First-principles data

In3Ga2P5 (indium gallium phosphide) (space group I-4m2), (100) face, thickness t = 8.0 Å / DFT-r2SCAN / surface formation energy 0.7 J/m2
VIrAl2 intermetallic (space group Fm-3m), (110) face, thickness t = 4.3 Å / DFT (LDA) (remark: doubtful) / surface formation energy 2.1 J/m2
Sc6IrAs2 (scandium iridium arsenide) (space group P-62m), (10-10) face, thickness t = 12.6 Å / DFT (LDA) (remark: doubtful: it includes the strain energy of another functional's geometry) / surface formation energy 1.2 J/m2
Mg2Rh2Zn intermetallic (space group P4/mbm), (101) face, thickness t = 13.2 Å / PET-OMat-S (machine-learned potential) / surface formation energy 1.5 J/m2
CuCd2GaS4 (copper cadmium gallium sulfide) (space group Cm), (010) face, thickness t = 3.9 Å / DFT-PBEsol / surface formation energy 0.3 J/m2
Au2AgZn intermetallic (space group R-3m), (11-20) face, thickness t = 5.8 Å / DFT-HSE06 (remark: doubtful: it includes the strain energy of another functional's geometry) / surface formation energy 0.9 J/m2
CsVCl6 (cesium vanadium chloride) (space group F-43m), (110) face, thickness t = 17.7 Å / DFT-PBEsol / surface formation energy 0.0 J/m2
Hf2AlB6 (hafnium aluminum boride) (space group P6/mmm), (10-10) face, thickness t = 9.2 Å / DFT-HSE06 (remark: doubtful: it includes the strain energy of another functional's geometry) / surface formation energy 3.5 J/m2
Sr2Pt2Al3 intermetallic (space group C2/m), (100) face, thickness t = 14.6 Å / DFT-PBEsol / surface formation energy 1.1 J/m2
AsMoP(110) slab (space group C2/m), thickness t = 5.9 Å / r²SCAN+SOC (remark: doubtful: it includes the strain energy of another functional's geometry) / surface formation energy 1.3 J/m2
Y2Sc4Sn3O2 (yttrium scandium tin oxide) (space group I4/mmm), (101) face, thickness t = 4.3 Å / MACE-MPA-0 (machine-learned potential) / surface formation energy 1.0 J/m2
BrHK2O(010) slab (space group P2_1/m), thickness t = 6.3 Å / r²SCAN+D3(BJ)-ATM / surface formation energy 0.4 J/m2